Simulation summary

rhombohedral LaPt4Zn2Al (10-10) (space group R-3m, rhombohedral), 6.2 Å thick film by vdW-DF3-opt2 => electronic density of states near the Fermi level (within about 0.2 eV) 0.437 states/eV per atom
tetragonal ordered Hf0.5Ti1.5Cu (110) (space group P4mm, tetragonal), 6.3 Å thick film by HISS => electronic density of states near the Fermi level (within about 0.2 eV) 0.904 states/eV per atom
trigonal Y2RhZn6 (11-20) (space group P-3m1, trigonal), 8.4 Å thick film by r²SCAN => electronic density of states near the Fermi level (within about 0.2 eV) 0.584 states/eV per atom
trigonal Zr3C2N (space group P-3m1, trigonal) by r²SCAN => electronic density of states near the Fermi level (within about 0.2 eV) 0.167 states/eV per atom
Ca3IrAl3Si2, (10-10)-cut slab, approximately 12 Å thick, indexed in the ordered unit cell, with Ba on the outermost Ca sites by v2-sregTM => electronic density of states near the Fermi level (within about 0.2 eV) 0.600 states/eV per atom
Zr2FeSi2 (space group P4/mbm), (100) surface, 12.3 Å film by HSE => electronic density of states near the Fermi level (within about 0.2 eV) 0.364 states/eV per atom
hexagonal ZrAuCu (11-20) (space group P-6m2, hexagonal), 6.7 Å thick film by HSE => electronic density of states near the Fermi level (within about 0.2 eV) 0.832 states/eV per atom
Rh3CuZn2, (010)-cut slab, ~13 Å thick ({110} of the parent cubic lattice), outermost Cu replaced by Ni by HSE => electronic density of states near the Fermi level (within about 0.2 eV) 0.426 states/eV per atom, spin polarization near E_F -24.62 %, largest local magnetic moment (spin contribution) 1.423 μ_B
tetragonal TaPd (space group P4/nmm, tetragonal) by HSE => electronic density of states near the Fermi level (within about 0.2 eV) 0.344 states/eV per atom, average v_F 6.424 10⁵ m/s
hexagonal Ti3Ir2In3 (10-10) (space group P-62m, hexagonal), 12.6 Å thick film by GGA-PBEsol => electronic density of states near the Fermi level (within about 0.2 eV) 0.590 states/eV per atom
ScCr2Ga4 (space group I4/mmm) by HSEsol => electronic density of states near the Fermi level (within about 0.2 eV) 0.302 states/eV per atom, spin polarization near E_F -20.16 %, largest local magnetic moment (spin contribution) 3.348 μ_B
monoclinic MgCoGa2 (010) (space group P21/c, monoclinic), 7.1 Å thick film by TM (remark: doubtful: the average over energy may be far from the value at the Fermi level itself, and can even change the other way) => electronic density of states near the Fermi level (within about 0.2 eV) 0.636 states/eV per atom
trigonal Ni3AuInBi (11-20) (space group P3m1, trigonal), 8.8 Å thick film by r²SCAN => electronic density of states near the Fermi level (within about 0.2 eV) 0.675 states/eV per atom
orthorhombic Ti3VC3 (001) (space group Cmcm, orthorhombic), 8.6 Å thick film by HSE => electronic density of states near the Fermi level (within about 0.2 eV) 0.353 states/eV per atom
Ti6RuFe, (100) film, about 11 Å thick ({110} on the underlying tetragonal axes), with Ni for the outermost Fe by r²SCAN => electronic density of states near the Fermi level (within about 0.2 eV) 1.070 states/eV per atom
tetragonal VMn5Ga4 (space group P4/mmm, tetragonal) by r²SCAN (remark: doubtful) => electronic density of states near the Fermi level (within about 0.2 eV) 0.603 states/eV per atom, spin polarization near E_F -30.69 %, largest local magnetic moment (spin contribution) 3.173 μ_B